- indium gallium aluminum nitride (InGa3Al2N6) (P3m1), under biaxial strain of +1% in the (11-20) plane: PBEsol unit cell dimension a 3.229 Å, c 15.90 Å, density 5.388 g/cm^3, average nearest-neighbor distance 1.947 Å, min. In–1NN distance 2.075 Å, longest In–X distance (X = first-shell neighbor) 2.189 Å